Computed values

Task: estimate the DFT-PBEsol result for ZrSiO₄ [P2₁2₁2].
Answer: mass density 5.066 g/cm³, mean nearest-neighbour (NN) spacing 1.816 angstrom, a 4.503 angstrom, lattice parameter b 4.932 angstrom, c lattice constant 5.411 angstrom and avg. NN distance at the Zr site (6 neighbors) 2.076 angstrom
Experimentally, ZrSiO4 (zircon, I41/amd) has a density of 4.7 g/cm³ (298 K).

Task: estimate the DFT-PBEsol result for W₃GaN [Pm-3m] (-3.6% uniaxial strain along [001]).
Answer: mass density 15.82 g/cm³, mean nearest-neighbour (NN) spacing 2.180 angstrom, shortest N–neighbor distance in the first coordination shell 1.968 angstrom, longest N–neighbour distance in the first coordination sphere 2.058 angstrom and ⟨ε_⊥⟩ 0.788 %

Task: estimate the DFT-PBE result for PbTe [P6₃/mmc].
Answer: mass density 7.727 g/cm³, mean nearest-neighbour (NN) spacing 3.304 angstrom, a 4.568 angstrom, c lattice constant 7.962 angstrom and avg. NN distance at the Pb site (8 neighbors) 3.474 angstrom
Experiment gives PbTe (Fm-3m) a density of 8.16 g/cm³ (300 K).

Task: estimate the DFT-PBEsol result for zinc-blende GaN [F-43m] (-2.4% biaxial strain in the (001) plane).
Answer: mass density 6.264 g/cm³, mean nearest-neighbour (NN) spacing 1.933 angstrom, shortest Ga–neighbor distance in the first coordination shell 1.933 angstrom, longest Ga–neighbour distance in the first coordination sphere 1.933 angstrom and strain perpendicular to the (001) plane 2.511 %
As measured, unstrained GaN (zincblende, F-43m) has a density of 6.095 g/cm³.

Task: estimate the DFT-PBE result for Al₂Ti [Immm].
Answer: mass density 3.441 g/cm³, mean nearest-neighbour (NN) spacing 2.781 angstrom, a 2.818 angstrom, lattice parameter b 3.747 angstrom, c lattice constant 9.309 angstrom and avg. NN distance at the Ti site (12 neighbors) 2.870 angstrom
In experiments on Al2Ti (I41/amd), the density is 3.512 g/cm³ (X-ray density).

Q: What does DFT-PBEsol give for Al2PBi [R3m]?
A: The mass density is 4.756 g/cm³, the mean nearest-neighbour (NN) spacing is 2.469 angstrom, the a is 4.157 angstrom, the c lattice constant is 20.57 angstrom and the avg. NN distance at the Bi site (4 neighbors) is 2.666 angstrom.

Task: estimate the DFT (r2SCAN) result for Zn₅S₂Se₂Te [I-4m2].
Answer: mass density 4.998 g/cm³, mean nearest-neighbour (NN) spacing 2.425 angstrom, a 4.008 angstrom, c lattice constant 27.99 angstrom and avg. NN distance at the Zn site (4 neighbors) 2.447 angstrom

Q: What does DFT-PBE give for NiAs-type MnSb?
A: The mass density is 7.269 g/cm³, the mean nearest-neighbour (NN) spacing is 2.741 angstrom, the a is 4.082 angstrom, the c lattice constant is 5.593 angstrom and the avg. NN distance at the Mn site (8 neighbors) is 2.755 angstrom.
Experimentally, MnSb (P63/mmc) has a density of 6.9 g/cm³ and a = 4.13, c = 5.786 Å (B8_1).